At the r²SCAN+rVV10 level, the reaction Zr* + CH3CN(g) → Zr(CH3CN)* at the added Zr atom (originally bonded to 6 F) on β-ZrF₄(100) bearing one additional ZrF₄ unit (1.54 nm² cell) (remark: not checked against measurements) shows a reaction energy of ligand uptake of -1.45 eV.
According to LDA on r²SCAN+rVV10 geometries, a freestanding (101)-oriented tetragonal ZrO₂ (P42/nmc) thin film with a thickness of 6 cation layers (indexed on a 3.6 × 3.6 × 5.2 Å cell, bare, doped with 1 Ce for Zr per 45 Å² cell, dopants in the middle layers) (remark: not checked against measurements) has an incorporation energy per Ce dopant from fluorite-structure CeO₂, with monoclinic ZrO₂ as by-product of 0.287 eV per Ce and a magnitude of the doping-induced change in the vacuum-level step of 0.01 eV.
At the ωB97M-V/C-PCM//B3LYP-D4 level, neutral Si–N bond hydrolysis in Si(CH₃)₂(NH₂)–NHSiH₃ (SiCN cluster model) in water (3 further explicit waters, in pure water, associative path) (remark: this method missed its lab check; no saddle was found, so a constrained structure stands in for it) shows a ΔG of TS1 for Si-O bond formation at 25 °C with respect to the separate reactants of 89.4 kJ mol⁻¹.
At the DD-PBE0 on HSE06 geometries level, the (Ta_{Hf} + C_{O}) complex in monoclinic HfO₂ (charge +2, spin 1/2, on the O site with 3 Hf at a mean 2.08 Å, about C1 symmetry, nucleus: Ta with 6 O at 1.98 to 2.19 Å and 1 C at 2.05 Å, part of the defect, 2.05 Å from the atom with the most spin) shows a spin-up minus spin-down electron count in the atom's Voronoi cell of 0.049 electrons.
According to DFT (r2SCAN), an O atom (bonded to 3 In; 2.29 Å from the defect) at interstitial H (charge -1; as a hydroxyl; nearest metals Zn at 2.4 Å, In at 2.6 Å, In at 2.7 Å, In at 3.0 Å and In at 3.3 Å) in amorphous phase of In-Ga-Zn-O with 4:1:1 cation stoichiometry (remark: not checked against measurements; a learned potential made the glass; metals trap two of the electrons, and in HSE06 such forms are almost never as stable as charge +1; includes a lasting rearrangement of the glass; without the cell's charged background, about 0.2 eV higher per unit of positive charge; with the core hole its sign may differ) has an O 1s BE shift (initial state only) vs. mean O BE of the defect-free film of -0.30 eV and a defect-induced initial-state shift in the O 1s binding energy of the same atom of 0.17 eV.
According to LAK + Landauer transport, O at the Σ11 (113)[11̄0] STGB in fcc Al (interstitial, 1.08 solute atoms per nm²) (remark: the same calculation in r2SCAN missed its lab check on pure metals' clean boundaries; may not be converged) has a ΔRA relative to the clean boundary of 0.035 fΩ m², a resistance–area product (RA) of 0.395 fΩ m², an average reflection probability R of 35.8 % and an areal Landauer conductance of 0.9047 ×10¹⁵ S/m².
According to HSE06 + one-dimensional multiphonon theory, the (Hᵢ + C_{O}) complex in monoclinic Ga₂O₃ (on the O site with 3 Ga neighbours at a mean 1.91 Å, net spin 1 μB at charge 0 and 0 μB at charge -1) (remark: one charge is never the lowest (negative U); the host also self-traps holes; from an extrapolated curve; other routes probably dominate; such values missed their lab check badly, and real capture can be far faster) has a direct nonradiative multiphonon hole capture cross section at T = 300 K, initial charge state -1 of 5.9e-19 cm², a direct nonradiative multiphonon hole capture cross section at T = 150 K, initial charge state -1 of 2.3e-19 cm², a direct nonradiative multiphonon hole capture cross section at T = 450 K, initial charge state -1 of 2.3e-18 cm², a direct multiphonon hole capture coefficient at 300 K for the defect in charge state -1 of 3.6e-12 cm³/s and a thermal activation energy of σ_p near 300 K, hole capture by the defect in charge state -1 of 0.07 eV.
According to r²SCAN+rVV10//rev-vdW-DF2, CH₃CH(CH₃)OH* dissociation to CH₃CH(CH₃)O* + H* on C₂H₅/Ru(0001) with 4.9 C₂H₅ species/nm² (1.02 nm² cell) (remark: the same calculation in rev-vdW-DF2 missed its lab check on clean surfaces' barriers; the layer has a lower arrangement that the search missed; the search may have missed a lower arrangement of the layer; any barrier to entering the layer is left out) has a transition-state energy referenced to the vapour-phase reactant of -0.12 eV.